First-principles data

Formula  Symmetry  Case  Theory  Result
monoclinic MgBi2O4(010) surface  C2/m  t_film = 5.0 Å  r2SCAN+D4  computed smallest direct gap 2.150 eV
Ta3V3SiGe2  P-62m  -  SevenNet-l3i5 (machine-learned potential)  volume 15 Å³/atom
GaAl3N3Sb  -  neutral Al vacancy (site 3 of 3) in a sheet, 32-atom cell  r²SCAN  height between the outermost atoms 10.43 Å; mean outward shift of the defect site's first shell of neighbours 0.200 Å; largest shift of a host atom 0.609 Å
trigonal Al2BPAs2(11-20) surface  P3m1  t_film = 3.7 Å  HSE  computed smallest direct gap 1.534 eV
cubic Sr2AlNbO6  Fm-3m  S_O, on 1 of 24 sublattice sites  optB88-vdW  computed widest gap near the Fermi level 2.546 eV; computed gap between filled and empty levels 2.546 eV
cubic AgBC4P4  P-43m  -  PET-MAD-S 1.6 (machine-learned potential)  volume 28 Å³/atom
tetragonal BaPtPdIn2  P4/nmm  Ba_i×, supercell of 30 atoms  HSE  density of states within about 0.4 eV of the Fermi level 0.431 states/eV per atom
tetragonal TaPd2  I4/mmm  -  GGA-PBEsol  bulk modulus 231 GPa